Benchmark for CeN (Fm-3m)

Density: calculated: r²SCAN+rVV10 7.91 g/cm³; DFT-r2SCAN 7.81 g/cm³; DFT-PBE 7.93 g/cm³; DFT (LDA) 8.39 g/cm³; DFT-PBEsol 8.24 g/cm³ | experiment: 8.09 g/cm³ (X-ray density)